{"compound": "TiAu2", "space_group": "No. 139", "system": "(1 0 0) surface plane, 3.4 Å thick", "method": "MACE-MPA-0 (machine-learned potential)", "γ_surf [J/m2]": 1.34}
{"compound": "In2GaAl2Sb5", "space_group": "No. 44", "system": "(1 0 0) surface plane, 9.1 Å thick", "method": "LDA", "remark": "doubtful: it includes the strain energy of another functional's geometry", "γ_surf [J/m2]": 0.59}